{"compound": "ZnNi4 (100)", "space_group": "I4/m", "system": "8.3 Å film", "method": "optPBE-vdW", "magnetic moment [μB per atom]": 0.35}
{"compound": "VTiO4 (010)", "space_group": "P2_1/m", "system": "7.3 Å film", "method": "r2SCAN meta-GGA", "magnetic moment [μB per atom]": 0.17}
{"compound": "NbTaGd2O8", "space_group": "P2", "method": "DFT (PBEsol)", "magnetic moment [μB per atom]": 1.17}
{"compound": "NiCoCaGe2 (100)", "space_group": "I-4m2", "system": "7.9 Å film", "method": "optB88-vdW", "magnetic moment [μB per atom]": 0.08}